Calculated properties

With r²SCAN+rVV10, we obtain for TmSmRb<sub>2</sub>S<sub>4</sub> (P2/m) a CBM effective mass of 0.56 mₑ.
Calculations on Sc<sub>2</sub>Ba<sub>3</sub>O<sub>5</sub>I<sub>2</sub> (I4/mmm) with r²SCAN+rVV10 yield a CBM effective mass of 0.86 mₑ.
With r²SCAN, we obtain for CaF<sub>2</sub> (calcium fluoride) (P-62m) a CBM effective mass of 0.81 mₑ.
With r²SCAN, we obtain for Cr<sub>2</sub>HoNaO<sub>8</sub> (I-4m2) a CBM effective mass of 1.30 mₑ.
With r²SCAN+U, we obtain for MnCoLiO<sub>4</sub> (Imma) a CBM effective mass of 1.70 mₑ.
Calculations on C12H15N3O7S (P21) with r²SCAN+rVV10 yield a CBM effective mass of 7.70 mₑ.
Calculations on C4H4KN3O5 (P21/c) with r²SCAN+rVV10 yield a CBM effective mass of 4.20 mₑ.
Calculations on Ga2TeSeS (Cc) with r²SCAN+rVV10 yield a CBM effective mass of 0.37 mₑ.
Calculations on BiBaS<sub>2</sub>F (P4/nmm) with r²SCAN+rVV10 yield a CBM effective mass of 0.22 mₑ.
Calculations on LaPO<sub>4</sub> (lanthanum orthophosphate) (I4<sub>1</sub>/a) with r²SCAN yield a CBM effective mass of 48.00 mₑ.
Calculations on PtLiIO<sub>6</sub> (P-31c) with r²SCAN yield a CBM effective mass of 2.00 mₑ.
With r²SCAN, we obtain for Ir<sub>3</sub>CrNa<sub>4</sub>S<sub>8</sub> (R-3m) a CBM effective mass of 0.83 mₑ.
With r²SCAN, we obtain for CdLa<sub>2</sub>BaO<sub>5</sub> (I4/mcm) a CBM effective mass of 0.95 mₑ.
With r²SCAN+rVV10, we obtain for C5H5AlBr3N (P21/c) a CBM effective mass of 12.00 mₑ.
Calculations on CaNb<sub>2</sub>O<sub>6</sub> (calcium metaniobate) (C2/m) with r²SCAN yield a CBM effective mass of 1.30 mₑ.
Calculations on VAlO<sub>3</sub> (Pnma) with r²SCAN+U yield a CBM effective mass of 2.50 mₑ.
With r²SCAN, we obtain for BaB<sub>2</sub>S<sub>3</sub>O<sub>13</sub> (Pnma) a CBM effective mass of 0.61 mₑ.
Calculations on NaCuIn2Te4 (I-4) with r²SCAN+rVV10 yield a CBM effective mass of 0.12 mₑ.
Calculations on AgTl<sub>2</sub>LiTe<sub>2</sub> (Ibam) with r²SCAN+rVV10 yield a CBM effective mass of 0.24 mₑ.
With r²SCAN+rVV10, we obtain for SbF<sub>3</sub> (antimony(III) fluoride) (P4/nmm) a CBM effective mass of 1.30 mₑ.
Calculations on PbZrP<sub>2</sub>O<sub>8</sub> (C2/m) with r²SCAN yield a CBM effective mass of 2.40 mₑ.
Calculations on C<sub>6</sub>H<sub>4</sub>N<sub>4</sub>S (Pbcn) with r²SCAN+rVV10 yield a CBM effective mass of 2.90 mₑ.
With r²SCAN+rVV10, we obtain for ZrTe<sub>2</sub>Br<sub>2</sub> (C2/m) a CBM effective mass of 0.32 mₑ.
Calculations on IrBa<sub>3</sub>O<sub>6</sub> (P4/mnc) with r²SCAN yield a CBM effective mass of 1.60 mₑ.
With r²SCAN+rVV10, we obtain for Sr2MnHfSe5 (Cmc21) a CBM effective mass of 0.49 mₑ.
With r²SCAN+U+rVV10, we obtain for CdWF6 (C2/m) a CBM effective mass of 20.00 mₑ.
With r²SCAN+rVV10, we obtain for C16H12N2O8Zn (Fdd2) a CBM effective mass of 8.00 mₑ.
Calculations on ZnCuRb<sub>2</sub>F<sub>6</sub> (I4/mmm) with r²SCAN yield a CBM effective mass of 18.00 mₑ.
Calculations on GePN<sub>3</sub> (P2<sub>1</sub>) with r²SCAN yield a CBM effective mass of 0.55 mₑ.
Calculations on IrScAcO<sub>6</sub> (P312) with r²SCAN yield a CBM effective mass of 7.10 mₑ.
With r²SCAN, we obtain for NbTa<sub>2</sub>Na<sub>3</sub>N<sub>6</sub> (C2/m) a CBM effective mass of 0.70 mₑ.
With r²SCAN, we obtain for RbYP4O12 (P21/c) a CBM effective mass of 0.56 mₑ.